Calculated properties

At the CCSD(T)//ωB97X-D3(BJ) level, the gas-phase dissociative electron attachment e⁻ + CF2=CFCH=CH2 → C2F3 + C2H3⁻ (parent molecule: 1,1,2-trifluoro-1,3-butadiene) (remark: not checked against measurements) shows a thermochemical threshold E_th(0 K) of 4.66 eV.
According to ωB97M-V//ωB97X-D3(BJ), the gas-phase ion-pair formation e⁻ + Hhfac → CF3CCHC(O)CF3⁺ (rearranged) + OH⁻ + e⁻ (parent molecule: hexafluoroacetylacetone (enol)) (remark: not checked against measurements) has a thermochemical threshold E_th(0 K) of 11.88 eV.
According to PBE0-D3(BJ)//ωB97X-D3(BJ), the gas-phase ion-pair formation e⁻ + TaEtCl → TaCl⁻ + C2H5⁺ + e⁻ (remark: not checked against measurements; a ground state's spin is unsure) has a thermochemical threshold E_th(0 K) of 10.19 eV.
According to r2SCAN-D4//ωB97X-D3(BJ), the gas-phase dissociative electron attachment e⁻ + phenol → Ph + OH⁻ (remark: not checked against measurements) has a thermochemical threshold E_th(0 K) of 2.92 eV.